{"compound": "Au diffusion in Cu (bulk)", "method": "r²SCAN", "remark": "this method missed its lab check", "energy of Au in the substitutional position above its ground-state configuration there [eV]": 0.00, "energy of substitutional Au paired with an Cu-site vacancy, relative to the lowest-energy Au state there [eV]": 0.99}